Computed values

When ordered LiTa0.5Nb0.5S3 in R3, no. 146 ((0001)-plane biaxial strain: -1%) is calculated with GGA-PBE, the lattice constant a is 6.251 Å, the lattice constant c is 17.05 Å, the density is 4.145 g/cm³, the mean distance to the nearest neighbour is 2.365 Å, the shortest distance from Ta to its first shell of neighbours is 2.328 Å and the longest distance from Ta to its first shell of neighbours is 2.599 Å.